r2SCAN predicts that neutral V_Te in Al2SiTe (No. 122) (Te-rich conditions) has an E_f of 3.97 eV. r2SCAN gives intermetallic Zr4Al3(10-12) (No. 191) a surface energy σ of 1.92 J/m². r2SCAN+rVV10 predicts that a (10-13)-oriented surface of CeAl2Ge2 (cerium aluminum germanide) (No. 164) has a surface energy σ of 0.93 J/m². r2SCAN gives the (10-10) surface of TiCr2AlC2 (P63/mmc) a work function Φ of 4.27 eV. r2SCAN+rVV10 for the defects, against the other code's G0W0 band edges gives InNbO4 (P2/c) a p-type pinning level above the G0W0 valence band edge of 2.12 eV. derived from HSE06, and from the study of self-trapping (r2SCAN+rVV10, with the carrier's self-interaction removed), with any spin-orbit correction predicts that magnesium thioindate (No. 91) has a calculated conduction band minimum relative to the small hole polaron level, with any spin-orbit correction to Eg of 1.69 eV. r2SCAN+rVV10 gives Ta (Im-3m) (no spin) an enthalpy of formation of 0.00 eV per atom. HSE06 gives K16Na16SnO3(TeO3)15 (P3) a calculated smallest direct band-gap energy Eg,dir of 3.97 eV and a calculated Eg (with SOC) of 3.95 eV. r2SCAN+rVV10 gives CuLa3SiS7 (No. 173) an enthalpy of formation of -1.92 eV per atom. PBEsol gives a (10-11)-oriented surface of Hf3Ta2Ge3 (hafnium tantalum germanide) (No. 193) a work function Φ of 3.86 eV. r2SCAN gives SnZnCuAgTe4 (No. 82) a mean atomic volume of 30.4 Å^3/atom. r2SCAN gives LiUO3 (R3c) a crystallographic density Dx of 7.62 g/cm3, a decomposition energy (negative if stable) of -33 meV per atom and a cohesion energy of 6.30 eV per atom. Experiment gives MgSiO3 (enstatite, Pbca) a band gap of 8.8 eV (300 K, normal-incidence specular reflectance). HSE06 predicts that clinoenstatite (magnesium metasilicate) (No. 14) has a calculated smallest direct band-gap energy Eg,dir of 6.72 eV. DD-RSH-CAM with spin-orbit coupling gives ordered BeGe0.5Si0.5P2 (No. 82) a calculated DD-RSH-CAM Eg(min. direct) − Eg(fundamental) of 0.29 eV. r2SCAN, with faces that a learned potential relaxed and DFT didn't predicts that ScZr2Bi (Cmcm) has a formation energy of a 5 nm nanoparticle from MLIP-relaxed slabs (no DFT relaxation) of -0.196 eV per atom. B3LYP gives Ca7PbZn24O32 (calcium lead zinc oxide) (No. 1) a total magnetic moment per atom of 0.00 μB per atom.